First-principles data

compound, method, interface energy [J/m²]
V3Sb on BAs(001), r2SCAN, 1.29
LaPt₂/Ga₂AsSb(110) interface, r2SCAN, 0.12
V5Si3 on Si(110), r2SCAN, 1.62
TaSi₂/ZnO(0001) interface, r2SCAN, -0.57
GdSi/GaP(001) interface, r2SCAN, -0.37
BaSi/AlAs(110) interface, r2SCAN, -0.21
HfN/AlGaN₂(0001̄) interface, r2SCAN, 0.15
ZrAs/ZnO(0001) interface, r2SCAN, -3.16